V₂O₅ (No. 11)
functional: r2SCAN+rVV10
D_calc: 3.55 g/cm3
decomposition energy ΔE_d (compound minus competing phases): 24 meV atom⁻¹
E_coh: 5.92 eV per atom
experimental value: V2O5 (orthorhombic, Pmmn): density 3.35 g/cm³, cohesive energy 3802 kJ/mol (atomization energy at 0 K)